harmonic transition-state theory on optB88-vdW//rev-vdW-DF2 gives the reaction Al(CH3)3I* + Cu* → Al(CH3)2I* + Cu(CH3)* on Cu(111) (remark: the same calculation in rev-vdW-DF2 missed its lab check on barriers; an adsorbate has partly split; the path may rise further; only an estimate, as no saddle converged) a lg(kf/s⁻¹) at 200 °C, site-normalised, unit coverages of 5.6, a lg(kf/s⁻¹) at 300 °C, site-normalised, unit coverages of 6.5 and a lg(kf/s⁻¹) at 400 °C, site-normalised, unit coverages of 7.1.
PBEsol ΔSCF on HSE06 geometries gives an added F atom (bonded to 1 Si at 1.61 Å; 0.7 Å into the amorphous SiO2 from the Si0.75Ge0.25/SiO2 interface at the channel's lower face) at a Si dangling bond (backed by two Ge and one Si) with added F (charge 0; at the Si0.75Ge0.25/SiO2 interface at the channel's lower face) in a stack of HfO2/SiO2 bilayer on (001)-oriented Si0.75Ge0.25 epitaxially strained to the Si lattice (remark: atoms' shifts narrowly missed their lab check; one small model of the interface; the alloy is an ordered stand-in) a F 1s core-level energy below the Si0.75Ge0.25 valence band maximum, with one-point calibration to experiment of 685.81 eV.
HSE06+D3(BJ) predicts that an O vacancy with added N near the interface of amorphous Al2O3 on monolayer WSe2 (within non-crystalline Al2O3, 1.7 Å from interface no. 1) (remark: one site in one model; a lower structure may be missing; not checked against measurements) has a passivation energy relative to a free N atom (positive for binding), EF at the valence-band edge of monolayer WSe2 of 4.73 eV.
DD-PBE0 on HSE06 geometries predicts that a C–S defect pair (C_O–S_O) in β-Ga2O3 (No. 12) (charge +1, spin 1/2, on the O site with 3 Ga at a mean 1.91 Å and the O site with 3 Ga at a mean 1.91 Å, about C1 symmetry, nucleus: S with 1 C at 1.75 Å and 2 Ga at 2.23 to 2.35 Å, part of the defect, 1.75 Å from the atom with the most spin) (remark: this charge is never the stable one; the isotropic part lacks core polarization) has an isotropic component of the sulfur-33 hyperfine interaction of -1.72 MHz and a ³³S anisotropic hf interaction constant b (A_parallel = a_iso + 2b) of 11.1 MHz.
collision-limit rate theory on r2SCAN-D4//ωB97X-D3(BJ) gives the gas-phase ligand-exchange reaction ScHBr2 + SiH4 → ScH2Br + SiH3Br (remark: not checked against measurements; no saddle was found, and the real rate may be far lower) an upper limit to log₁₀ k at 100 °C (high-pressure limit, k in cm³ molecule⁻¹ s⁻¹) of -30.0, an upper limit to log₁₀ k at 200 °C (high-pressure limit, k in cm³ molecule⁻¹ s⁻¹) of -25.4, an upper limit to log₁₀ k at 300 °C (high-pressure limit, k in cm³ molecule⁻¹ s⁻¹) of -22.4 and an upper limit to log₁₀ k at 400 °C (high-pressure limit, k in cm³ molecule⁻¹ s⁻¹) of -20.3.
r²SCAN predicts that C migration by the interstitial mechanism in Ta (P42/mnm) (at the highest saddle for diffusion in three dimensions, C next to 5 Ta) has a shortest C-Ta interatomic distance of 2.01 Å, a C offset from the nearest ideal Ta position of 1.54 Å and a C jump distance of 1.68 Å.
r2SCAN on HSE06 geometries gives a Ge–vacancy defect pair (Ge_Y–V_O) in cubic Y2O3 (No. 206) (charge 0, spin 1/2, on the Y site with 6 O at a mean 2.28 Å, about C1 symmetry, nucleus: O with 4 Y at 2.21 to 2.35 Å, 3.86 Å from the atom with the most spin) (remark: this charge is never the stable one; the sign means little, as η is near 1) a nuclear quadrupole coupling constant of ¹⁷O of 0.87 MHz.
r²SCAN gives an O atom (neighbours In at 2.10 Å (which has 5 O), In at 2.14 Å (5 O), In at 2.19 Å (5 O); 3.18 Å from the defect) at an O vacancy (charge +2; the missing O was bonded to 3 In; nearest metals In at 2.3 Å, In at 2.5 Å, In at 3.2 Å, In at 3.6 Å and In at 3.7 Å) in In-Zn-O in the amorphous phase (In:Zn at. ratio 5:1) (remark: such values missed their lab check; a learned potential made the glass; includes a lasting rearrangement of the glass; the sign means little, as η is near 1) a C_Q(¹⁷O) of -4.27 MHz and an electric field gradient asymmetry parameter of 0.99.
HSE06 on r2SCAN geometries gives an O atom (bonded to 2 In, 1 Ga and 2 Zn; 3.34 Å from the defect) at an O vacancy (charge +2; the missing O was bonded to 2 In and 1 Zn; nearest metals In at 2.3 Å, In at 2.5 Å, Zn at 2.8 Å, Ga at 2.9 Å and Ga at 3.0 Å) in amorphous In-Ga-Zn-O (In:Ga:Zn = 2:1:3) (remark: such values missed their lab check; a learned potential made the glass) a C_Q(¹⁷O) of 3.58 MHz.
HSE06 predicts that a native P interstitial in InP (total magnetic moment 1 μB for q = 0 and 0 μB for q = -1) (remark: such barriers missed their lab check, and real ones can be far lower) has an Eb,n (classical, CC diagram, q = 0 before capture) of 0.10 eV, an Eb (Marcus), electron capture, q = 0 of 0.06 eV and a Marcus barrier height for hole trapping at the defect with charge -1 of 0.70 eV.
LAK on r2SCAN geometries gives diamond (Fd-3m) with 3.12% of the C atoms replaced by Sb (5.5×10²¹ cm⁻³) (neutral dopants in a periodic supercell, undoped r2SCAN lattice parameters, without SOC) (remark: the same calculation in HSE06 missed its lab check) a calculated energy gap change of the dopant-free host with an equal number of excess electrons in a homogeneous neutralizing background of -0.030 eV, an optical effective mass for the same electron doping modelled by a uniform neutralising background instead of dopants of 0.461 m_e and an unscreened ħω_p (undoped host, same electron count, jellium background) of 4.07 eV.
HSE06 gives an Al–Si defect pair (Al_Si–Si_N) in β-Si3N4 (No. 176) (N site surrounded by 3 Si atoms averaging 1.73 Å away, m_tot(q = +1) = 1 μB, m_tot(q = 0) = 0 μB) (remark: one charge is never the lowest (negative U); the pair isn't bound at some charges; from an extrapolated curve; such barriers missed their lab check, and real ones can be far lower) an Eb,n (classical, CC diagram, q = +1 before capture) of 2.08 eV.
r²SCAN predicts that an O atom (bonded to 2 In and 2 Zn; 3.48 Å from the defect) at an O vacancy (charge +2; the missing O was bonded to 1 In and 3 Zn; nearest metals Zn at 1.9 Å, Zn at 2.3 Å, In at 2.3 Å, Zn at 2.6 Å and Zn at 2.9 Å) in In-Zn-O in the amorphous phase (In:Zn at. ratio 1:2) (remark: not checked against measurements; a learned potential made the glass; without the cell's charged background, about 0.2 eV higher per unit of positive charge; with the core hole its sign may differ) has an O 1s BE shift (initial state only) vs. mean O BE of the defect-free film of 0.24 eV and a defect-induced initial-state shift in the O 1s binding energy of the same atom of 0.08 eV.
r2SCAN on HSE06 geometries predicts that vanadium incorporated on the Hf sublattice in zircon-type HfSiO4 (charge 0, spin 1/2, about D2d symmetry, nucleus: O with 1 Si at 1.62 Å and 2 Hf at 2.12 to 2.26 Å, 4.04 Å from the atom with the most spin, mean of 8 alike) (remark: in a test radical the isotropic part was over 25% off the all-electron value) has a Fermi contact hyperfine coupling a_iso of ¹⁷O of -0.34 MHz and an anisotropic part b of the ¹⁷O hyperfine interaction (A∥ = a_iso + 2b) of -0.25 MHz.
r2SCAN+rVV10//rev-vdW-DF2 predicts that the surface dissociation step CH2N* + * → CH2* + N* on Co/Si-terminated CoSi2(110) (remark: not checked against measurements) has a ΔrE for separately adsorbed species of -0.45 eV.
r²SCAN gives an O atom (bonded to 1 In and 2 Ga at 1.81 to 2.09 Å) in In-Ga-O in the amorphous phase (In:Ga at. ratio 1:5) (defect-free, melt-quenched sample 4) (remark: such values missed their lab check; a learned potential made the glass) a C_Q(¹⁷O) of 6.43 MHz and an electric field gradient asymmetry parameter of 0.27.